First-principles data

crystal, space group, case, method, remark, γ_surf [J m-2]
cubic BAs, F-43m, (211) surface, r2SCAN, may be polar, 1.91
FeBa3SbO7, "I4mm, no. 107", (101) facet, r²SCAN+U, -, 0.97
NiGeO2, "P21, no. 4", (10-1) facet, r²SCAN+U, -, 0.59
manganese bismuth telluride (Bi2MnTe4), "R-3m, no. 166", (0001) facet, r²SCAN+rVV10, -, 0.15